Simulation summary

* Mg3Ga3N5 in R3m: HSE06 volume 11.8 Å³ per atom
* KAsP2S6 in P1, triclinic: r2SCAN crystallographic density D_x 2.21 g/cm3, cohesive energy E_c 3.30 eV per atom
* Co2NiPt in P42/mmc, (111) surface: r2SCAN E_vac − E_F 4.68 eV
* Ag2HgSnTe3S in Cm: r2SCAN+rVV10 bulk modulus K 40 GPa
* NiAs-type IrSb (11-20): r2SCAN E_vac − E_F 4.97 eV
* Mg4Pd5Sn4 in P-43m, cubic, wavelength: 633, thickness: 10: PBEsol minimum ħω_p over polarizations 5.98 eV, principal plasma energy ratio ħω_p,mid/ħω_p,max 1, photon-energy span of the optically clear window above the lowest-lying plasmon mode 0.00 eV, R at 633 nm 82 %, plasmonic figure of merit −ε′/ε″ at 633 nm 2.93, lightness in CIE L*a*b* colour space 78
* TmYO2Cl2 in P3m1, trigonal, temperature: 300: r2SCAN+D4 κ_L along c at 300 K (r2SCAN-BTE) 0.79 W m-1 K-1
* scheelite-type lithium scandium tetrafluoride, temperature: 300: HSE06 c-axis lattice thermal conductivity at 300 K from the Boltzmann transport equation with HSE06 4.38 W m-1 K-1
* PdSi12As6 in R-3, rhombohedral: r2SCAN net magnetization 0.00 μB per atom
* Zn4In2As3I5 in Cmm2, orthorhombic: r2SCAN+rVV10 G 14 GPa, Young's modulus 35 GPa
* Al2V4O13 in C2/m: r2SCAN+U high-frequency relative permittivity 5.44, lowest optical phonon frequency at Γ 86 cm-1, ω_max(Γ) with LO–TO splitting 1055 cm-1, frequency of the softest polar mode 86 cm-1, static birefringence 2.82
* InF3 (indium fluoride) in R-3c, rhombohedral: HSE06 calculated minimum direct band gap 6.47 eV [lab value: band gap 8.2 eV]